Within optB88-vdW//rev-vdW-DF2, the elementary step *HfNCl → *HfCl + *N on the Hf/N-terminated (100) facet of HfN (remark: this method puts whole depositions too far uphill) is found to have a reaction energy (each species adsorbed separately) of 2.82 eV.
the elementary step CH3NNH* + * → CH3NN* + H* on Pt(111) was studied in RPBE//rev-vdW-DF2 (remark: not checked against measurements), where its reaction energy (each species adsorbed separately) equals -0.32 eV.
Within rev-vdW-DF2, the reaction Ir(C2H4)2(Cp)* → Ir(C2H4)2* + (Cp)* on Ir(100) (remark: this method puts whole depositions too far uphill; a bond is so stretched that an adsorbate may be little more than its pieces) is found to have a reaction energy (each species adsorbed separately) of -4.13 eV.
Within RPBE//rev-vdW-DF2, splitting of chemisorbed Rh(PF$_3$) into a rhodium adatom and adsorbed PF$_3$ on Rh(100) (remark: this method puts whole depositions too far uphill; a ligand is bound by another atom than usual) is found to have a reaction energy (each species adsorbed separately) of -0.32 eV.
Within optB88-vdW//rev-vdW-DF2, the reaction Cu(P(CH3)3)(Cp)* → Cu(Cp)* + P(CH3)3* on Al/Cu-terminated θ-CuAl2(101) (remark: this method puts whole depositions too far uphill; a bond is so stretched that an adsorbate may be little more than its pieces) is found to have a reaction energy (each species adsorbed separately) of -0.61 eV.
Within rev-vdW-DF2//r2SCAN+rVV10, the etch step (*Ge)Ge(OH)3 + H2O(g) + NH3(g) → *GeH + Ge(OH)4(g) + NH3(g) (H2O breaking the last Ge-Ge back bond, with NH3 as the proton's relay; once the site has reacted with 2 H2O) on hydrogen-terminated germanium (111) with one Ge-H bond per top-layer atom (1.25 nm² cell) (remark: not checked against measurements; may include the relief of strain in an etched pit) is found to have a reaction energy (from the separated reactants to the separated products) of 0.13 eV, a reaction energy (from the separated reactants to the adsorbed products, before desorption) of -0.51 eV and a desorption energy of both gaseous products of 0.64 eV.
the reaction CH3CH2CH2N(CH3)CH3* → CH3CHCH2N(CH3)CH3* + H* on Al-terminated Ni2Al3(10-11) was studied in rev-vdW-DF2 (remark: not checked against measurements), where its reaction energy (each species adsorbed separately) equals -0.67 eV.
Within RPBE//rev-vdW-DF2, the reaction SiH3CH3* → CH3* + SiH3* on Si-terminated tetragonal WSi2(112) precovered with 4.8 CH3 per nm² (1.24 nm² cell) (remark: not checked against measurements) is found to have a reaction energy (each species adsorbed separately) of 1.69 eV.
The etch step (*N)2SiCl2 + HF(g) → (*N)SiCl2F + *NH (HF breaking the Si-N back bond; once the site has reacted with 1 HCl; the site also has a dative bond to *NH2) on β-phase Si$_3$N$_4$ (0001) surface functionalized with chlorine at 6.0 atoms/nm² and NH at 6.0 groups/nm² (1.50 nm² cell) was studied in rev-vdW-DF2//r2SCAN+rVV10 (remark: not checked against measurements; includes the relief of any strain from the step before; other bonds change too), where its reaction energy (from the separated reactants to the product) equals -1.77 eV.
Within rev-vdW-DF2, CH$_3$OH* → CH$_3$* + OH* on (CH$_3$)$_3$CN/Mo(110) ((CH$_3$)$_3$CN precoverage = 2.9 nm⁻²) (1.75 nm² cell) (remark: not checked against measurements) is found to have a reaction energy (each species adsorbed separately) of -2.11 eV.
the reaction MoOI3* → MoOI2* + I* on Si-terminated Mo5Si3(110) was studied in optB88-vdW//rev-vdW-DF2 (remark: this method puts whole depositions too far uphill), where its reaction energy (each species adsorbed separately) equals -0.99 eV.
AlH$_2$(CH$_3$)* → AlH(CH$_3$)* + H* on the Al-terminated D0₂₃ ZrAl$_3$(110) surface was studied in optB88-vdW//rev-vdW-DF2 (remark: this method puts whole depositions too far uphill), where its reaction energy (each species adsorbed separately) equals 0.22 eV.